C2/m β-Ga₂O₃ with 2.5% Sb substitution on the Ga sublattice (9.5×10²⁰ dopants/cm³), uncharged dopants in a regular array, each next to 6 oxygen atoms, r2SCAN lattice as before doping, mirror-only site symmetry, SOC ignored / TASK on r2SCAN geometries (remark: not checked against measurements) / conduction band velocity renormalization v/v_undoped at the nominal Fermi level for one electron per dopant (corrected for Brillouin-zone folding) 0.94 / conduction-band unfolding weight at the nominal Fermi energy for one electron per impurity 87 % / fraction of conduction-band weight on antimony at the level one electron per dopant would fill to 2.2 % / wavefunction weight of the undoped conduction band on the replaced atom, at the nominal Fermi level for one electron per impurity atom 1.3 %
TiF₄ on clean C54-TiSi₂(001), intact molecule, surface coverage 0.64 nm^-2 / rev-vdW-DF2 (remark: not checked against measurements; the thin slab distorts; the surface is metastable, as it has a lower form) / electronic adsorption energy ΔE_ads, exothermic negative -2.45 eV
Y₂Rh₃Ge in R-3m, No. 166, single-crystalline, (0001) top surface, I ∥ [11-20], specularity parameter p = 0 at all surfaces / r2SCAN + a Boltzmann size-effect model (remark: not checked against measurements; its bulk resistivity comes from a calculation that missed its lab check) / square-wire resistivity at 295 K and 5 nm linewidth 86.5 μΩ·cm / square-wire resistivity at 295 K and 10 nm linewidth 62.0 μΩ·cm / square-wire resistivity at 295 K and 20 nm linewidth 50.2 μΩ·cm
O-site N dopant in amorphous InGaZnO (In/Ga/Zn = 1/3/2), O site with Ga–O = 1.87 Å and In–O = 2.07, 2.07 Å before defect formation / r2SCAN (remark: a learned potential made the glass; not checked against measurements, and a related check on crystals missed; one site in one model) / transition level ε(+/-) measured from the VBM 0.60 eV
reaction Ru(Me-amd)2(CO)2(g) + 3 HCHO(g) → Ru(s) + 2 C2H4(g) + 4 HCN(g) + 5 CO(g) + 6 H2(g), Me-amd: N,N'-dimethylacetamidinate / rev-vdW-DF2 (remark: this method missed its lab check, putting depositions too far uphill) / reaction energy without zero-point or thermal corrections 11.15 eV / thermodynamic driving force as ΔG of reaction at 200 °C, each gas at 1 bar 0.76 eV / thermodynamic driving force as ΔG of reaction at 300 °C, each gas at 1 bar -1.04 eV / thermodynamic driving force as ΔG of reaction at 400 °C, each gas at 1 bar -2.85 eV
a-InGaZnO₄ at a low density of 5.24 g/cm³, Zn atom (bonded to 4 O; 3.19 Å from the defect) at an O vacancy holding two H (charge +2; as one H on metal and a hydroxyl; the missing O was bonded to 2 Ga and 2 Zn; nearest metals Ga at 1.8 Å, Ga at 1.9 Å, Zn at 2.6 Å, Zn at 3.4 Å and Zn at 3.6 Å) / HSE06 on r2SCAN geometries (remark: such values missed their lab check; a learned potential made the glass; includes a lasting rearrangement of the glass; the sign means little, as η is near 1) / C_Q (e²qQ/h) of ⁶⁷Zn -34.6 MHz
gas-phase reaction ZnCl2 → ZnCl + Cl / ωB97M(2)//PBE0-D3(BJ) / bond dissociation enthalpy (BDE) at 298 K 428.0 kJ/mol
otherwise bare Si(001)-(2×1), reaction SnH2* → SnH* + H* (decomposition of an adsorbed fragment; the group's H moves to a surface Si atom that is two bonds from its site) bridging the two atoms of one dimer (Si and Si), slab model with a 2.36 nm² lateral cell / r2SCAN+rVV10 (remark: the path was followed in a higher electronic state) / change in zero-point energy on reaction 0.01 eV
gas-phase H₂O activation by Mo(CO)₅ through oxidative addition to yield MoH(OH)(CO)₅ / transition-state theory with Eckart tunneling on PBE0-D3(BJ)//ωB97X-D3(BJ) (remark: the same calculation in ωB97M-V missed its lab check on rates; may be far slower at low pressure) / log10(k∞/cm³ molecule⁻¹ s⁻¹) at 100 °C -28.4 / log10(k∞/cm³ molecule⁻¹ s⁻¹) at 200 °C -25.1 / log10(k∞/cm³ molecule⁻¹ s⁻¹) at 300 °C -22.9 / log10(k∞/cm³ molecule⁻¹ s⁻¹) at 400 °C -21.3
La4MgIr in F-43m, r2SCAN structure / r2SCAN + SOC / ⟨vF⟩ 1.73 ×10⁵ m/s
atomic Cl adsorbed on β-Si3N4(0001) with 6.0 F and 6.0 NH per nm², areal density of adsorbates: 0.67 nm⁻² / rev-vdW-DF2//r2SCAN+rVV10 (remark: not checked against measurements; the gap nearly closes, so it's sensitive to the cell and method) / electronic adsorption energy ΔE_ads, exothermic negative -0.63 eV / adsorption energy relative to ½ Cl₂ 0.78 eV
TiN in Fm-3m, No. 225, bound H–vacancy pair, with the vacancy on the Ti site,, H coordinated by 1 N / r2SCAN (remark: rough, from a coarse k-mesh) / V_rel -1.0 Å3
H-covered silicon (001) surface with 2×1 periodicity, apart from the reaction site, containing one subsurface As atom just under the reaction site, reaction Cl* + H* → HCl(g) (recombinative desorption) at the two atoms of one dimer (Si-Cl and Si-H), slab model with a 2.36 nm² lateral cell / r2SCAN+rVV10 (remark: its electronic state is in doubt) / ZPE correction to the reaction energy, with separated products as the final state -0.08 eV
gaseous Si(OH)(OtBu)3, name: tris(tert-butoxy)(hydroxy)silane / ωB97X-D3(BJ) / minimum Si–O distance between central atom and ligand 1.626 Å / largest Si–O separation between centre and ligand 1.645 Å / smallest O–Si–O valence angle 105 degrees / max. bond angle O-Si-O 115 degrees
vacancy of oxygen at the 180-degree domain wall on (010) in polar orthorhombic (Pca21) Hf₀.₅Zr₀.₅O₂, cation layers stacked alternately along c, same tetragonal pattern and aligned polar layers across the wall, defect (q = +2) at nonpolar parent site (0.25, 0.75, 0.25), O site of coordination number 3, one defect for every 53 Å² of wall / r2SCAN on r2SCAN+rVV10 geometries (remark: not checked against measurements; the wall slides freely from some places; the wall is held partway through a step, so it depends on the defects' spacing; uncorrected for its images' field, which can attract the wall) / defect–wall interaction energy, with attraction counted as positive 0.502 eV
α-Al₂O₃ in R-3c, No. 167, N dopant on an O site, defect conc. 1E20/cm³, zero charge, 1 unpaired e⁻, directional avg. / HSE06 (partly with r2SCAN force constants) + T-matrix and Boltzmann transport (remark: the same calculation in r2SCAN missed its lab check; leaves out scattering by the defect's spin or reorientation) / κ_lat at 300 K with the defects modeled as pure mass disorder 37.3 W/(m·K) / phonon thermal conductivity at 300 K with defect-induced force-constant changes but no mass difference 36.3 W/(m·K)